Simulation summary

Q: What does r²SCAN+rVV10 give for HfSi2S6 [P-31m]?
A: The mean electron effective mass is 0.54 electron masses.

Q: What does PET-OMat-S+D3(BJ) (machine-learned potential) give for Cd5S4Te [I-4]?
A: The bulk modulus is 54 GPa.

Q: What does r²SCAN+SOC give for In6PSb5 [C222]?
A: The computed band gap is 0.00 eV.

Task: estimate the r²SCAN result for PtAg2F6 [R-3] (under +0.75% shear between [1-100] and [0001]).
Answer: energy relative to the unstrained cell 0.026 meV/atom and shear stress 0.078 GPa

Task: estimate the BEEF-vdW result for zinc silicon nitride [I-42d].
Answer: elastic Debye temperature 752.7 K

Task: estimate the PET-MAD-S 1.6+D3(BJ) (machine-learned potential) result for H4NI [P4/nmm].
Answer: volume 13.1 Å³ per atom

Task: estimate the PBEsol result for Ir2Nb5Ta [I4/mmm].
Answer: bulk modulus 230 GPa

Q: What does PBEsol give for TiAlCo2 [P4/mmm]?
A: The net magnetic moment is 0.18 μB per atom.
As measured, TiAlCo2 (L2_1 Heusler, Fm-3m) has a saturation moment per atom of 0.185 μB.

Task: estimate the rVV10 result for germanium(II) oxide [Pca2_1].
Answer: formation energy -1.33 eV per atom
When GeO (phase not stated) is measured, the formation enthalpy is -261.9 kJ/mol, or -1.357 eV/atom (298.15 K, brown form).

Task: estimate the PBEsol result for Ti2Nb2CN3 [P2/m].
Answer: formation energy -1.32 eV per atom

Task: estimate the PET-MAD-S 1.6 (machine-learned potential) result for Zn2Mg3Se2Te3 [R3m] (+3% equibiaxial strain in (10-10)).
Answer: volume 29.8 Å³ per atom

Q: What does GAM give for BiK3Se4 [Cmmm] (remark: doubtful: it relaxed to a cell whose proportions differ from the given one's by over 8%)?
A: The volume is 34.6 Å³ per atom.